* breakdown of CHNH$_2$ already adsorbed on Co/Si-terminated CoSi$_2$(110) into NH$_2$* and CH*: RPBE//rev-vdW-DF2 (remark: not checked against measurements) ΔE of reaction with adsorbates at infinite separation -0.75 eV